DFT results

Calculations on Cu3Pt (Pm-3m) with PBE yield a V/N of 13 Å³ per atom. Calculations on rock-salt potassium bromide (Fm-3m) (under 3 GPa pressure) with PBE yield a bulk modulus B of 27 GPa. When KBr (rocksalt, Fm-3m) at ambient pressure is measured, the bulk modulus is 14.8 GPa (293 K).